First-principles data

GaIn3P3Sb (Pm) / r2SCAN / lowest optical phonon at the zone centre (negative if imaginary): 37.29 cm⁻¹
Sn2CdPbSe4 (C2/m), +3% equibiaxial strain in (010), other strain components zero / r2SCAN / lowest optical phonon at the zone centre (negative if imaginary): -52.31 cm⁻¹
Al2Ca3As4 (C2/c), (010)-plane biaxial strain: -1.2% / PET-MAD-S 1.6 (machine-learned potential) / lowest optical phonon at the zone centre (negative if imaginary): 85.34 cm⁻¹
AgCuS (Cmcm) / MACE-MPA-0 (machine-learned potential) / lowest optical phonon at the zone centre (negative if imaginary): 39.92 cm⁻¹
Al3Fe4Ge (P4/mmm) / HSE06 (remark: doubtful: it relaxed to a cell whose proportions differ from the given one's by over 8%) / lowest optical phonon at the zone centre (negative if imaginary): -81.94 cm⁻¹
CaB2GeO6 (R-3) / MACE-MPA-0 (machine-learned potential) / lowest optical phonon at the zone centre (negative if imaginary): 171.0 cm⁻¹
Ga2Co2LaB (P4/mmm) / PET-OMat-S (machine-learned potential) / lowest optical phonon at the zone centre (negative if imaginary): 113.2 cm⁻¹
Hf2Si (I4/mcm), (001)-plane biaxial strain: +1.2% / HSEsol / lowest optical phonon at the zone centre (negative if imaginary): 106.4 cm⁻¹
Al2CuAgO4 (P-6m2), -3.6% equibiaxial strain in (0001), other strain components zero / PBEsol / lowest optical phonon at the zone centre (negative if imaginary): 56.21 cm⁻¹ / mean electronic relative permittivity: 6.062 / long-wavelength refractive index (mean over directions): 2.462 / birefringence (extraordinary less ordinary index): -0.299
BN (F-43m), +2.4% uniaxial strain along [001] / PBEsol+D3 / lowest optical phonon at the zone centre (negative if imaginary): 1059 cm⁻¹
rock-salt HfC (Fm-3m), +3% biaxial strain in the (111) plane / PET-OMAD-S (machine-learned potential) / lowest optical phonon at the zone centre (negative if imaginary): 360.2 cm⁻¹
W3Hf3Ge2Si (P-62m), lattice parameters set to Ti3W3Ge2Si values / MACE-MPA-0 (machine-learned potential) / lowest optical phonon at the zone centre (negative if imaginary): 98.19 cm⁻¹